At the ωB97M-V//ωB97X-D3(BJ) level, gaseous MnH (name: manganese monohydride) shows a manganese 4s content of the orbital containing the added electron in the relaxed negative ion of 61 %, a manganese 3d content of the orbital containing the added electron in the relaxed negative ion of 13 %, a hydrogen 1s content of the orbital containing the added electron in the relaxed negative ion of 13 %, a fraction of the excess-electron orbital not spanned by the occupied free-atom shells at the anion equilibrium geometry of 13 % and an RMS radius of the excess-electron orbital in the relaxed anion of 2.3 Å.
At the ωB97M-V//ωB97X-D3(BJ) level, gaseous Mn(allyl) (name: (allyl)manganese) shows a manganese 4s content of the orbital containing the added electron in the relaxed negative ion of 83 %, a fraction of the excess-electron orbital not spanned by the occupied free-atom shells at the anion equilibrium geometry of 9 % and an RMS radius of the excess-electron orbital in the relaxed anion of 2.3 Å.